First-principles data

When Ar trapped at a vacancy of Ta in TaN [P-62m] (the lowest of the inequivalent Ta sites, Ar next to 3 N and 1 Ta) is calculated with r²SCAN, the ħω_min of the three Ar normal modes (frozen host) is 28 meV, the second-lowest of the three local vibrational mode energies of Ar (host atoms fixed) is 38 meV and the highest Ar vibrational frequency ħω in the rigid-lattice approximation is 38 meV.